Computed values

HSE06 predicts that CdZn3Ge4N8 (P1, triclinic) has an average nearest-neighbor distance around Cd (CN = 4) of 2.215 Å.